Simulation summary

Q: What does HSE06 hybrid DFT give for Mg3PBr3 (Pm-3m, #221)?
A: The calculated Eg is 2.28 eV.